Calculated properties

crystal & system & theory & remark & log10 of the rate constant for non-dissociative desorption in s⁻¹ at 150 °C & log10 of the rate constant for non-dissociative desorption in s⁻¹ at 250 °C & log10 of the rate constant for non-dissociative desorption in s⁻¹ at 350 °C \\
\hline
a-SiO$_2$ (4.1 OH/nm²) & trichloro(cyclopentadienyl)hafnium adsorbed on a full inhibitor layer of (dimethylamino)trimethylsilane (bound by SiMe3(NMe2) + H* → SiC3H9* + C2H7N; 2.8 per nm²), supercell area of 1.45 nm² & transition-state theory on optB88-vdW//r²SCAN+rVV10 & not checked against measurements; one patch of a glass that a learned potential made; the slab has a lower form; with estimated vibrations & 10.0 & 11.5 & 12.5 \\